Calculated properties

With HSE06 ΔSCF on r2SCAN+rVV10 geometries, we obtain for a surface Hf atom (bonded to 6 O, and to F of the adsorbate; 1.6 Å below the adsorbate-free surface's top heavy atom) beside intact adsorbed CF2 on OH-terminated m-HfO₂(1̄11) (terminal OH: 2.3 nm⁻², bridging OH: 2.3 nm⁻²) (surface coverage 0.76 nm⁻²) (remark: its lab check passed, but had no case like this; at best metastable, as a reacted form is lower; a bond of the surface opens; less sure for a transition metal in a compound) a binding energy offset of the hafnium 4f7/2 photoemission peak from the substrate's own peak of 0.42 eV.